Simulation summary

Cd<sub>2</sub>HgMgSe<sub>4</sub> in Pmm2, on the lattice of Cd2HgMgS4; HSE; computed band gap 1.7 eV